BEEF-vdW run on Heusler AlCo2Ta, chromium replacing aluminum (Cr_Al), 1 in 8 finished: density of states N(E) averaged over approximately E_F ± 0.4 eV = 0.443 states/eV per atom, electron spin polarization in an energy window around E_F = 36.12 %, net spin magnetization integrated over the cell = 18.99 μB, highest spin magnetic moment among all atomic sites = 2.644 μB
PBEsol run on GeNi3Si2Ti3, (10-10)-oriented slab, about 10 Å thick (on the ordered crystal's own axes), with Sn for the outermost Si finished: WF = 3.99 eV
optB88-vdW run on F6KP in R-3, oxygen replacing fluorine (O_F), 16.7% O finished: net spin magnetization integrated over the cell = 1 μB, highest spin magnetic moment among all atomic sites = 0.698 μB
BEEF-vdW run on IrO5SrZn in C2/c, gallium replacing zinc (Ga_Zn), 1 in 4 (remark: doubtful: it includes the strain energy of another functional's geometry) finished: substitution energy E_sub = -1.77 eV